First-principles data

Calculations on a S_Br center (next to 3 Na and 3 Sn) in a sheet of sodium tin bromide (substituted fraction x = 1/12) with HSE06 hybrid DFT (remark: doubtful) yield a workfunction of 6.0 eV.
With DFT (PBEsol), we obtain for the orthorhombic Nb2WTiO8 (010) surface (space group Cmmm) (10.3 Å slab) a workfunction of 4.1 eV.
Calculations on the (11-20) surface of Rh3NiGa2 (space group P-3m1) (8.4 Å film) with HSE06 hybrid DFT yield a workfunction of 4.6 eV.
With HSE06 hybrid DFT, we obtain for the orthorhombic Zr3TaN2 (100) surface (space group Cmcm) (11.4 Å slab) a workfunction of 3.3 eV.
With DFT (PBEsol), we obtain for the tetragonal Y2SbTe (110) surface (space group P4/mmm) (18.3 Å slab) (remark: doubtful) a workfunction of 3.4 eV.
Calculations on a (100) film of Pd5Au7 (about 13 Å thick ({10-12} on the underlying hexagonal axes), with Ni for the outermost Au) with r2SCAN meta-GGA (remark: doubtful) yield a workfunction of 5.0 eV.
Calculations on the (100) surface of Ti3MoN2 (space group C2/m) (4.2 Å film) with DFT (PBEsol) yield a workfunction of 3.3 eV.
With r2SCAN meta-GGA, we obtain for a thin (100)-oriented layer of Mg4CuZn (≈13 Å thick, Mg → In substitution at the outermost Mg sites) a workfunction of 4.2 eV.
With DFT (PBEsol), we obtain for the orthorhombic Fe6Pt5Ni (001) surface (space group Immm) (5.6 Å slab) a workfunction of 5.1 eV.
With DFT-LDA, we obtain for the (110) surface of AuCu4 (space group I4/mmm) (3.8 Å film) a workfunction of 5.3 eV.
Calculations on the monoclinic NbWGe4 (110) surface (space group C2/m) (9.3 Å slab) with DFT-LDA yield a workfunction of 4.9 eV.
Calculations on the rhombohedral Au3AgZn4 (11-20) surface (space group R-3m) (6.6 Å slab) with WC yield a workfunction of 4.7 eV.
With BEEF-vdW, we obtain for a thin (110)-oriented layer of Ta5Nb4Pt (~9 Å thick ({110} of the parent cubic lattice), outermost Nb replaced by V) a workfunction of 4.7 eV.
Calculations on the hexagonal ScTi2Zn6 (10-10) surface (space group P6/mmm) (19.1 Å slab) with DFT (PBEsol) yield a workfunction of 4.6 eV.
With DFT (PBEsol), we obtain for the rhombohedral BaIr2PdGa4 (11-20) surface (space group R-3m) (8.5 Å slab) a workfunction of 4.0 eV.
With r2SCAN meta-GGA, we obtain for the tetragonal Zr5Mo (101) surface (space group P4/mmm) (12.7 Å slab) (remark: doubtful: the cells may differ in a second way, such as a distortion that only some of them made, so their differences needn't come from the stated change) a workfunction of 3.4 eV.
With HSE06 hybrid DFT, we obtain for the rhombohedral La2Pd6B (0001) surface (space group R-3m) (5.1 Å slab) a workfunction of 3.5 eV.
With r2SCAN+SOC, we obtain for the (010) surface of IrTe5 (space group C2/m) (4.1 Å film) a workfunction of 4.4 eV.
With r2SCAN+SOC, we obtain for the (10-10) surface of Ca3ZnAl3Sn2 (space group P-62m) (12.6 Å film) a workfunction of 3.1 eV.
With DFT (PBEsol), we obtain for the rhombohedral IrRh2CoAl4 (11-20) surface (space group R-3m) (6.2 Å slab) a workfunction of 5.0 eV.
With HISS, we obtain for the (110) surface of Fe4IrAl5 (space group P4/mmm) (8.2 Å film) (remark: doubtful) a workfunction of 4.7 eV.
Calculations on the hexagonal V4AlC2P (11-20) surface (space group P-6m2) (7.4 Å slab) with HSE06 hybrid DFT yield a workfunction of 4.0 eV.
With vdW-DF3-opt2, we obtain for the (110) surface of BSi2P (space group I-42d) (5.3 Å film) a workfunction of 4.9 eV.
With MS-B86bl, we obtain for the tetragonal Y5RhPd4 (110) surface (space group P4/mmm) (9.8 Å slab) a workfunction of 3.1 eV.